{"formula": "K₃SrIn₃I₈", "sg": "R3̄m, no. 166", "xc": "r²SCAN+rVV10", "electron occupation of the 3p subshell per potassium atom": 6.0, "VBM-referenced center of mass of the occupied K 3p partial DOS [eV]": -13.39, "electron occupation of the 5s subshell per indium atom": 2.0, "VBM-referenced center of mass of the occupied In 5s partial DOS [eV]": -2.53, "electron occupation of the 5p subshell per indium atom": 0.9, "electron occupation of the 5p subshell per iodine atom": 5.5}
{"formula": "TlBi(CO₃)₂", "sg": "C2/c, no. 15", "xc": "r²SCAN", "electron occupation of the 6s subshell per thallium atom": 2.0, "VBM-referenced center of mass of the occupied Tl 6s partial DOS [eV]": -2.45, "electron occupation of the 6p subshell per thallium atom": 0.4, "VBM-referenced center of mass of the occupied Tl 6p partial DOS [eV]": -3.31, "electron occupation of the 6s subshell per bismuth atom": 1.9, "VBM-referenced center of mass of the occupied Bi 6s partial DOS [eV]": -8.35}
{"formula": "CaIrZn2", "sg": "Cmcm", "xc": "r²SCAN", "electron occupation of the 5d subshell per iridium atom": 8.8, "occupied Ir 5d band centre relative to EF [eV]": -2.25, "electron occupation of the 3d subshell per zinc atom": 10, "occupied Zn 3d band centre relative to EF [eV]": -7.21}
{"formula": "SrCaPd₂", "sg": "Amm2, no. 38", "xc": "r²SCAN", "electron occupation of the 4d subshell per palladium atom": 9.7, "occupied Pd 4d band centre relative to EF [eV]": -2.44}
{"formula": "Ba₄PtAg", "sg": "P4/mmm, no. 123", "xc": "r²SCAN", "electron occupation of the 5p subshell per barium atom": 6.0, "occupied Ba 5p band centre relative to EF [eV]": -14.62, "electron occupation of the 5d subshell per platinum atom": 9.5, "occupied Pt 5d band centre relative to EF [eV]": -3.00, "electron occupation of the 4d subshell per silver atom": 9.9, "occupied Ag 4d band centre relative to EF [eV]": -5.23}
{"formula": "V₅GaB₂", "sg": "I4/mcm, no. 140", "xc": "r²SCAN", "electron occupation of the 2p subshell per boron atom": 2.7, "occupied B 2p band centre relative to EF [eV]": -3.38}
{"formula": "MnPd₂Au₆", "sg": "C2/m, no. 12", "xc": "r²SCAN", "electron occupation of the 3d subshell per manganese atom": 5.4, "occupied Mn 3d band centre relative to EF [eV]": -3.39, "electron occupation of the 4d subshell per palladium atom": 9.5, "occupied Pd 4d band centre relative to EF [eV]": -2.42, "electron occupation of the 5d subshell per gold atom": 9.7, "occupied Au 5d band centre relative to EF [eV]": -4.37}
{"formula": "YSc₂AuO", "sg": "P4/mmm, no. 123", "xc": "r²SCAN", "electron occupation of the 4d subshell per yttrium atom": 2.2, "occupied Y 4d band centre relative to EF [eV]": -2.23, "electron occupation of the 3d subshell per scandium atom": 1.8, "occupied Sc 3d band centre relative to EF [eV]": -1.76, "electron occupation of the 5d subshell per gold atom": 9.5, "occupied Au 5d band centre relative to EF [eV]": -4.63}